* dicadmium stannate [Pbam, orthorhombic], Br dopant on an O site (Br_O) (5-fold site), 6.25% Br-doped: r²SCAN+D3(BJ)-ATM calculated max. energy gap near E_F 0.762 eV, calculated electronic gap between occupied and empty levels 0.000 eV
* Na2TaVSe4 [P-6m2], (11-20) surface, 3.5 Å film: PBEsol+SOC largest local spin magnetic moment μ_spin 1.976 μ_B, largest magnitude of the atomic orbital moment μ_L 0.013 μ_B
* In2GaSb3 [Imm2], (010) surface, 20.3 Å film: DFT (LDA) valence band maximum below the vacuum level 4.50 eV
* ordered Mg0.5Zn0.5Ag [Fm-3m, cubic], Au dopant on a Mg site (Au_Mg), 1 of 8 replaced: PET-MAD-S 1.6 (machine-learned potential) ΔE_sub 0.57 eV
* layered perovskite K2SrTa2O7, F dopant on an O site (F_O) (site 1 of 3), 1 of 14 replaced: DFT-PBEsol (remark: doubtful) M_tot per cell 0.250 μ_B, largest local spin magnetic moment μ_spin 0.050 μ_B
* ordered PbSe0.25Te0.75 [Pmmm, orthorhombic], Sb dopant on a Pb site (Sb_Pb) (site 2 of 3), 1 of 16 replaced: mBEEF (remark: doubtful: it includes the strain energy of another functional's geometry) ΔE_sub 1.32 eV
* LiRuO3(11-20) surface [R3c, rhombohedral], 7.5-Å-thick slab: PBEsol+DMFT maximum long-time d-shell magnetic moment in the paramagnetic phase 0.685 μ_B, largest equal-time local magnetic moment of any d shell 1.796 μ_B, quasiparticle mass enhancement 1.535
* In3Bi3Te5Se [Cm, monoclinic]: DFT-PBEsol atomic volume 32.3 A^3/atom
* Ni3Co4Ru [P4/mmm, tetragonal]: DFT-PBEsol atomic volume 10.7 A^3/atom
* Ga6P5Sb [P3m1, trigonal], neutral antisite Ga on the P sublattice (Ga_P) (site 1 of 5), 48-atom supercell: DFT-r2SCAN average nearest-neighbor outward relaxation at the defect site 0.013 Å, maximum change in position of a host atom 0.061 Å
* Mg3Ga2Al [Ibam, orthorhombic]: DFT-r2SCAN lattice constant a 5.734 Å, b-axis length 14.07 Å, lattice parameter c 5.834 Å, mass density 3.377 g/cm3, avg. NN distance r_NN 2.713 Å, min. internuclear distance 2.677 Å
* Mg8Au3Sn2 [Cmmm], (010) surface, 13.7 Å film: PET-MAD-S 1.6 (machine-learned potential) surface energy per unit area 0.79 J/m²